- P63/mmc Hf(0001) on Fm-3m Na2O(111): r²SCAN+rVV10 shortest distance across 3.27 Å, interface dipole 2.01 eV
- HfSiS(001)/CsH(100) interface: r²SCAN+rVV10 shortest distance across 3.59 Å, interface dipole 1.57 eV
- Pt(100)/TaON(111) interface: r²SCAN+rVV10 shortest distance across 2.02 Å, interface dipole 0.615 eV
- Pm-3m FeRh(110) on F-43m ZnTe(110): r²SCAN+rVV10 shortest distance across 2.53 Å, interface dipole 0.471 eV
- Ti<sub>2</sub>AlN(10-10)/tetragonal GeO<sub>2</sub>(100) interface: r²SCAN+rVV10 shortest distance across 1.78 Å, interface dipole -1.62 eV
- P63/mmc Ti(10-11) on F-43m ZnS(110): r²SCAN+rVV10 shortest distance across 2.36 Å, interface dipole -0.578 eV
- Y<sub>5</sub>Si<sub>3</sub>(0001)/Li<sub>2</sub>Se(111) interface: r²SCAN+rVV10 shortest distance across 2.55 Å, interface dipole 0.453 eV
- Au(110)/InP(110) interface: r²SCAN+rVV10 shortest distance across 2.34 Å, interface dipole 0.411 eV
- NdPt<sub>2</sub>(110)/CdF<sub>2</sub>(110) interface: r²SCAN+rVV10 shortest distance across 2.22 Å, interface dipole -1.11 eV
- WN(10-10)/AlSb(100) interface, coincidence cell 2: r²SCAN+rVV10 shortest distance across 1.91 Å, interface dipole 0.00829 eV
- Au(100)/GaSb(100) interface, coincidence cell 4: r²SCAN+rVV10 shortest distance across 2.48 Å
- Fm-3m Ag(111) on Pnma NaMgF3(101): r²SCAN+rVV10 shortest distance across 2.57 Å, interface dipole 0.664 eV
- Ni<sub>3</sub>Sn<sub>4</sub>(001)/NaCl(100) interface, coincidence cell 2: r²SCAN+rVV10 shortest distance across 2.74 Å, interface dipole 1.03 eV
- Cu(110)/cubic C(110) interface, coincidence cell 4: r²SCAN+rVV10 shortest distance across 2.07 Å
- Fd-3m LaPt2(100) on Fm-3m NaCl(100): r²SCAN+rVV10 shortest distance across 2.98 Å, interface dipole 1.07 eV
- NdCd(110)/AlGaN<sub>2</sub>(100) [wurtzite (11-20)] interface: r²SCAN+rVV10 shortest distance across 2.33 Å, interface dipole -1.06 eV